DFT results

Crystal  Symmetry  Method  Result
Sc2GaSn3  I41/amd  r2SCAN  optical absorption per unit volume of a small spherical particle in water between 400 and 700 nm 14 μm²/μm³; optical absorption per unit volume of a small spherical particle in water between 700 and 1350 nm 4.1 μm²/μm³
Zr2TiZn5  I4/mmm  r2SCAN  width of the hyperbolic region 0.00 eV; average interband ε₂ between 800 and 2500 nm 34
YAu4In  Cmmm  HSE06  calculated band-gap energy 0.0 eV
Ag2TeO4  C2/c  r2SCAN  ⟨V_Bader⟩(Ag) 18.6 Å^3; ⟨V_Bader⟩(Te) 8.7 Å^3; ⟨V_Bader⟩(O) 12.4 Å^3